Simulation summary

crystal	symmetry	system	theory	remark	result
K2NiF4-type Ca2GeO4	I4/mmm	-	HSE06, on the structure from r2SCAN0, of the electrons alone, at long wavelengths	-	refractive index in HSE06 1.868; birefringence in HSE06 0.014
PrP3O9·5H2O	P-1, no. 2	-	r2SCAN+rVV10	4f moments left out	net magnetic moment 0.0 μB/atom
KBaCu2Te4(101) slab	I4mm, no. 107	-	PBEsol	perhaps lowered by a distortion	surface energy 0.3 J/m2
Pt3Si	C2/m	-	r2SCAN	-	width of the hyperbolic range of photon energy 0.00 eV; chroma C* 5; lightness L* 80; redness a* -1; yellowness b* 4; least plasma energy over polarisations 2.03 eV
Ag2ZnSnTe3Se	Cm	-	HSE06	-	calculated least direct gap 0.39 eV
AgCuAl2Se4	I-42m	(001) surface	r2SCAN	may be polar	surface energy 1.1 J/m2
BaMg5Ga3(010) slab	Cmcm, no. 63	-	r2SCAN	-	surface energy 0.7 J/m2
Ca2B	R-3m, no. 166	no spin	r2SCAN	-	volume 30 Å³/atom
Zr2TiN	Immm, no. 71	-	r2SCAN	-	phonon-limited resistivity at 300 K along the best direction 21.87 μΩ cm
HfNiGa	P-62m, no. 189	-	r2SCAN, from the optical spectrum	-	plasma energy of the free electrons 3.06 eV
CoPt3	Pm-3m	-	phonons alone in PBEsol, with the spins held in order, at 300 K	-	phonon-limited mean free path of electrons at 300 K 11.6 nm; phonon-limited resistivity at 300 K 7.67 μΩ cm
half-Heusler ScRhTe	-	temperature: 600, carriers: electrons, doping: 19	r2SCAN	-	ratio of the best axis's peak power factor with electrons at 600 K by AMSET to the worst axis's at that doping 1.0; peak figure of merit with electrons at 600 K for an assumed lattice 1.85; electrons' deformation potential 2.1 eV; electronic permittivity, as AMSET was given it 15.1; static permittivity, as AMSET was given it 20.3; polar phonon's effective energy 29 meV
Cu2ZnSiSe3S(010) slab	Cm, no. 8	-	r2SCAN	-	surface energy 0.6 J/m2
Co2Ga3	P-3m1	-	r2SCAN	-	formation energy -0.2 eV/atom
AgIn3P2Se2	P-4m2	-	G0W0 with spin-orbit coupling	-	calculated band gap 0.8 eV
Cu2MgSiSe3S	Cm	(11-2) surface	r2SCAN+rVV10	-	surface energy 0.6 J/m2
SrCdGa	C2/m, no. 12	-	r2SCAN	-	formation energy -0.5 eV/atom
CaGaGeH(0001) slab	P3m1, no. 156	-	r2SCAN+rVV10	-	surface energy 0.8 J/m2
KBiCu2S3	P-1, no. 2	-	HSE06	-	calculated band gap 1.4 eV
Nd5CuBi3	P63/mcm, no. 193	-	r2SCAN+rVV10	4f moments left out; the magnetic order is undecided	net magnetic moment 0.1 μB/atom
Rh3ZnAl2(001) slab	P4/mmm, no. 123	-	r2SCAN	-	work function 4.4 eV
ScNb4C4	C2/m	-	r2SCAN	-	bulk modulus 227 GPa
NdRhCu	Imma	-	r2SCAN with the coupling to phonons	-	Sommerfeld coefficient γ in r2SCAN, with any correction for spin-orbit coupling 2.48 mJ/(mol K²)
CsSbAsS4	P-1	-	HSE06	-	calculated band gap 2.4 eV
HgSiN2(110) slab	Pna21, no. 33	-	r2SCAN	-	ionization energy 5.4 eV
InAl2N3	Cmc21, no. 36	-	PBEsol	-	formation energy -1.0 eV/atom
TlSbF6	R-3m, no. 166	-	HSE06	-	calculated band gap 5.4 eV
Ca2Nb2O7	P-1	-	Boltzmann equation in r2SCAN	-	share of the lattice thermal conductivity that is tunnelling between modes at 300 K by the Boltzmann equation in r2SCAN 19.90 %; ratio of the lattice thermal conductivity in r2SCAN at 300 K in the best direction to that in the worst 1.34; lattice thermal conductivity in r2SCAN at 300 K in the worst direction 2.23 W/(m K); mean width of the phonons, as a share of their frequency, in r2SCAN at 300 K 3.0 %; mean lattice thermal conductivity at 300 K by the Boltzmann equation in r2SCAN 2.56 W/(m K)
Sc2ZnN	Cmcm, no. 63	-	r2SCAN	-	density 4.67 g/cm³; energy above competing phases 56 meV/atom; cohesive energy 4.81 eV/atom; states at Fermi level 0.44 per eV per atom
Tl4MgI6	Im-3m	-	r2SCAN+rVV10	-	shear modulus 8 GPa; Young's modulus 20 GPa
Sc6ReO12	R-3, no. 148	-	r2SCANh	the magnetic order is undecided	net magnetic moment 0.0 μB/atom
Sr2SiS4	P21	-	r2SCAN+rVV10	-	shear modulus 20 GPa; Young's modulus 52 GPa